formula & space group & system & theory & remark & result \\
\hline
CoIrNiSi6 & P3m1 & - & LDA & doubtful: it includes the strain energy of another functional's geometry & E_form -0.53 eV atom⁻¹ \\
LiC & Immm & -1% biaxial strain in the (001) plane & MACE-MPA-0 (machine-learned potential) & - & lowest zone-center optical phonon frequency (negative if imaginary) 255.4 1/cm \\
K₂CaZnF₆ & No. 123 & - & PET-MAD-S 1.6 (machine-learned potential) & - & bulk elastic modulus 62 GPa \\
Fe20Pd3As6 & Fm-3m & - & PBE & - & largest local magnetic moment (spin contribution) 2.500 Bohr magnetons \\
Hf₂V₂S₃Se₅ & - & two-dimensional (2D) nanosheet, in the Hf₂Sn₂S₃Se₅ lattice & PBEsol & - & DOS near EF (about ±0.2 eV) 0.594 states/eV per atom; spin polarization P close to the Fermi level 96.79 %; largest local magnetic moment (spin contribution) 1.322 Bohr magnetons \\
Sr₂ScTaO₆ & No. 38 & strained +1.8% in shear between [001] and [100] & PBEsol & doubtful & hole effective mass (harmonic mean over directions) 1.512 mₑ \\
VSn2 & P6222 & - & PBEsol & - & E_form 0.07 eV atom⁻¹ \\
SnSi₂O₆ & No. 21 & - & HSEsol & - & computed band gap Eg 4.91 eV \\
CaPt2Cd & Fm-3m & - & AM05 & - & mean atomic volume 18.2 Å³ per atom \\
YSc3B4O12 & R32 & - & LDA & - & hole effective mass (harmonic mean over directions) 2.367 mₑ \\
IrMn & No. 221 & - & PBEsol & - & DOS near EF (about ±0.2 eV) 0.833 states/eV per atom; ⟨vF⟩ 3.423 10⁵ m/s; spin polarization P close to the Fermi level 78.25 %; largest local magnetic moment (spin contribution) 3.230 Bohr magnetons; Drude ħω_p (rms average over x, y and z) 5.455 eV; mean ρ0 × λ over crystal directions 8.056 10⁻¹⁶ Ω m² \\
Ta₅NbN₆ & No. 44 & - & PET-OMat-S (machine-learned potential) & - & E_form -1.18 eV atom⁻¹ \\